Simulation summary

The recoil ejection of SiH from the surface of Si–H-terminated 4H-SiC(0001) (one H on each outermost Si) (kick 25° from the outward normal at a random open azimuth to the group SiH as a whole, which has 3 Si-C bonds to the surface and whose Si lies 1.49 Å below the highest atom, 0.98 nm² cell at 0 K, one trajectory after a recoil of 14.91 eV) was studied in r2SCAN molecular dynamics, where its net spin moment inside the atomic spheres of the SiH at 6.51 fs equals 0.00 μB, its net spin moment inside the atomic spheres of the SiH at 12.6 fs equals 0.00 μB, its net spin moment inside the atomic spheres of the SiH at 21.88 fs equals 0.01 μB, its net spin moment inside the atomic spheres of the SiH at 32.69 fs equals 0.00 μB, its net spin moment inside the atomic spheres of the SiH at 47.35 fs equals 0.00 μB and its net spin moment inside the atomic spheres of the SiH at 64.85 fs equals 0.20 μB.